DFT results

| crystal | case | method | nuclear quadrupole coupling constant (NQCC) of gallium-69 [MHz] | Voronoi spin population of the atom [electrons] |
|---|---|---|---|---|
| wurtzite gallium nitride | silicon-on-nitrogen substitution, charge 0, spin 1/2, about C1 symmetry, nucleus: Ga with 3 N at 1.91 to 1.93 Å and 1 Si at 2.31 Å, 2.31 Å from the atom with the most spin | r²SCAN on HSE06 geometries | 27.8 | 0.145 |